Crystal & Space group & Theory & Result \\
\hline
Rb4YAc3O8 & R-3m & r²SCAN+SOC & valence spin splitting 0.00 meV; valence spin splitting coefficient α 0.00 eV Å; conduction spin splitting 0.00 meV; conduction spin splitting coefficient α 0.00 eV Å \\
Ra3Si6O12N2 & P-3 & r²SCAN+SOC & valence spin splitting 0.00 meV; valence spin splitting coefficient α 0.00 eV Å; conduction spin splitting 0.00 meV; conduction spin splitting coefficient α 0.00 eV Å \\
ThH2Br2 & R-3m & r²SCAN+SOC & valence spin splitting 0.00 meV; valence spin splitting coefficient α 0.00 eV Å; conduction spin splitting 0.00 meV; conduction spin splitting coefficient α 0.00 eV Å \\
copper zinc hafnium sulfide Cu2ZnHfS4 & I-42m & r²SCAN+SOC & valence spin splitting 0.00 meV; conduction spin splitting 0.00 meV; conduction spin splitting coefficient α 0.15 eV Å \\
lead cerium bromide PbCeBr6 & R-3 & r²SCAN+SOC & valence spin splitting 0.00 meV; valence spin splitting coefficient α 0.00 eV Å; conduction spin splitting 0.00 meV; conduction spin splitting coefficient α 0.00 eV Å \\
Y4AlSbS9 & Aea2 & r²SCAN+SOC & valence spin splitting 27 meV; conduction spin splitting 13 meV \\
rubidium metasilicate & P21/c & r²SCAN+SOC & valence spin splitting 0.00 meV; valence spin splitting coefficient α 0.00 eV Å; conduction spin splitting 0.00 meV; conduction spin splitting coefficient α 0.00 eV Å \\
KTaSBr4 & C2 & r²SCAN+SOC & valence spin splitting 31 meV; conduction spin splitting 29 meV; conduction spin splitting coefficient α 0.21 eV Å \\
Au2SiS3 & Pnnm & r²SCAN+SOC & valence spin splitting 0.00 meV; valence spin splitting coefficient α 0.00 eV Å; conduction spin splitting 0.00 meV; conduction spin splitting coefficient α 0.00 eV Å \\
yttrium scandium indium selenide Y2ScIn3Se6 & C2/m & r²SCAN+SOC & valence spin splitting 0.00 meV; valence spin splitting coefficient α 0.00 eV Å; conduction spin splitting 0.00 meV; conduction spin splitting coefficient α 0.00 eV Å \\
Ag3AsO4 & P-43n & r²SCAN+SOC & valence spin splitting 0.00 meV; conduction spin splitting 0.00 meV \\
magnesium metagermanate & Pmma & r²SCAN+SOC & valence spin splitting 0.00 meV; valence spin splitting coefficient α 0.00 eV Å; conduction spin splitting 0.00 meV; conduction spin splitting coefficient α 0.00 eV Å \\
potassium sodium strontium chloride KNaSrCl4 & Imma & r²SCAN+SOC & valence spin splitting 0.00 meV; valence spin splitting coefficient α 0.00 eV Å; conduction spin splitting 0.00 meV; conduction spin splitting coefficient α 0.00 eV Å \\
La2Mo2O9 & P1 & r²SCAN+SOC & valence spin splitting 0.00 meV; conduction spin splitting 11 meV \\
cesium copper magnesium bromide Cs2Cu2MgBr6 & C2/m & r²SCAN+SOC & valence spin splitting 0.00 meV; valence spin splitting coefficient α 0.00 eV Å; conduction spin splitting 0.00 meV; conduction spin splitting coefficient α 0.00 eV Å \\
ordered In0.5Al0.5I2 & P21/m & r²SCAN+SOC & valence spin splitting 0.00 meV; valence spin splitting coefficient α 0.00 eV Å; conduction spin splitting 0.00 meV; conduction spin splitting coefficient α 0.00 eV Å \\
lanthanum selenide La10Se19 & P42/n & r²SCAN+SOC & valence spin splitting 0.00 meV; valence spin splitting coefficient α 0.00 eV Å; conduction spin splitting 0.00 meV; conduction spin splitting coefficient α 0.00 eV Å \\
K6HF5 & C2/m & r²SCAN+SOC & valence spin splitting 0.00 meV; valence spin splitting coefficient α 0.00 eV Å; conduction spin splitting 0.00 meV; conduction spin splitting coefficient α 0.00 eV Å \\
KCd4V3O12 & Cc & r²SCAN+SOC & valence spin splitting 2 meV; conduction spin splitting 0.00 meV \\
CaSn(SO4)2 & P-3m1 & r²SCAN+SOC & valence spin splitting 0.00 meV; valence spin splitting coefficient α 0.00 eV Å; conduction spin splitting 0.00 meV; conduction spin splitting coefficient α 0.00 eV Å \\
bismuth copper aluminum sulfide Bi2CuAlS5 & Cmc21 & r²SCAN+SOC & valence spin splitting 0.00 meV; valence spin splitting coefficient α 0.08 eV Å; conduction spin splitting 420 meV; conduction spin splitting coefficient α 2.5 eV Å \\
thallium strontium thorium chloride Tl2SrThCl8 & Pmmm & r²SCAN+SOC & valence spin splitting 0.00 meV; valence spin splitting coefficient α 0.00 eV Å; conduction spin splitting 0.00 meV; conduction spin splitting coefficient α 0.00 eV Å \\
Ba5Ga4Te4S7 & Imm2 & r²SCAN+SOC & valence spin splitting 0.00 meV; valence spin splitting coefficient α 0.06 eV Å; conduction spin splitting 0.00 meV; conduction spin splitting coefficient α 0.21 eV Å \\
barium lanthanum gallium oxide BaLaGaO4 & P21/m & r²SCAN+SOC & valence spin splitting 0.00 meV; valence spin splitting coefficient α 0.00 eV Å; conduction spin splitting 0.00 meV; conduction spin splitting coefficient α 0.00 eV Å \\
La6BO6N3 & Cmcm & r²SCAN+SOC & valence spin splitting 0.00 meV; valence spin splitting coefficient α 0.00 eV Å; conduction spin splitting 0.00 meV; conduction spin splitting coefficient α 0.00 eV Å \\
AST-type silica & Fm-3m & r²SCAN+SOC & valence spin splitting 0.00 meV; valence spin splitting coefficient α 0.00 eV Å; conduction spin splitting 0.00 meV; conduction spin splitting coefficient α 0.00 eV Å \\
sodium thallium bromide Na5TlBr6 & C2/m & r²SCAN+SOC & valence spin splitting 0.00 meV; valence spin splitting coefficient α 0.00 eV Å; conduction spin splitting 0.00 meV; conduction spin splitting coefficient α 0.00 eV Å \\
CsAl(SeO4)2 & C2/m & r²SCAN+SOC & valence spin splitting 0.00 meV; valence spin splitting coefficient α 0.00 eV Å; conduction spin splitting 0.00 meV; conduction spin splitting coefficient α 0.00 eV Å \\
Tl3As2F9 & P-3m1 & r²SCAN+SOC & valence spin splitting 0.00 meV; valence spin splitting coefficient α 0.00 eV Å; conduction spin splitting 0.00 meV; conduction spin splitting coefficient α 0.00 eV Å \\
Rb6H4Se & Cmcm & r²SCAN+SOC & valence spin splitting 0.00 meV; valence spin splitting coefficient α 0.00 eV Å; conduction spin splitting 0.00 meV; conduction spin splitting coefficient α 0.00 eV Å \\
C17H16N2 & I41 & r²SCAN+SOC & valence spin splitting 0.00 meV; conduction spin splitting 0.00 meV \\
C15H11NO3S & P-1 & r²SCAN+SOC & valence spin splitting 0.00 meV; valence spin splitting coefficient α 0.00 eV Å; conduction spin splitting 0.00 meV; conduction spin splitting coefficient α 0.00 eV Å \\